First-principles data

r2SCAN meta-GGA run on rhombohedral Ra2AsI in No. 166, neutral I_i center, 28-atom cell finished: total spin magnetic moment of the cell = 1 Bohr magnetons
TM run on hexagonal Ga4Zr5 in No. 193 finished: density of electronic states g(E) within roughly 0.4 eV on either side of the Fermi level = 0.898 states/eV per atom